Crystal, Space group, Theory, Remark, Total magnetic moment per atom [μB/atom], experiment
tetragonal Tl2HgSiTe4, P4/nbm, r2SCAN+rVV10, -, 0.0, -
cubic ZrAuAl, F-43m, r²SCAN, -, 0.0, -
KCaSb, F-43m, r2SCAN+rVV10, -, 0.0, -
tetragonal CsAg2NbO4, I-42m, HSE, -, 0.0, -
cubic Ba2YbSbO6, Fm-3m, r²SCAN, -, 0.0, -
tetragonal K2ThCl6, I4/mmm, r²SCAN, -, 0.0, -
triclinic lithium chlorate, P1, r²SCAN, -, 0.0, -
ScNiPb, Pnma, r²SCAN, -, 0.0, -
hexagonal W5CoC6, P-62m, r²SCAN, -, 0.0, -
cubic K2CrCl6, Fm-3m, r2SCAN+U, the magnetic order is undecided, 0.2, -
BaAlSiH, P3m1, r2SCAN+rVV10, -, 0.0, -
cubic ZrTiF6, Fm-3m, r²SCAN, -, 0.0, -
trigonal BaEuZn2Si2, P-3m1, r²SCAN, the magnetic order is undecided, 0.0, -
tetragonal YPd2As2, I4/mmm, r²SCAN, -, 0.0, -
rhombohedral lithium ferrite, R-3m, r2SCAN+U, -, 0.4, "Li0.5Fe2.5O4 (alloy, P4332): saturation moment per atom = 0.371 μB"
orthorhombic Mg2MnP2, Fdd2, r²SCAN, -, 0.0, -